Simulation summary

[PBEsol on HSE06 geometries] low quartz (SiO2), Cu_Si defect, charge 0, spin 3/2, about C2 symmetry, nucleus: O with 1 Si at 1.63 Å and 1 Cu at 1.78 Å, 1.78 Å from the atom with the most spin, mean of 2 alike: a_iso(¹⁷O) = -16.3 MHz, ¹⁷O anisotropic hfi parameter (A∥ − a)/2 = -10.3 MHz, e²qQ/h for ¹⁷O = -4.83 MHz, Voronoi spin population of the atom = 0.405 electrons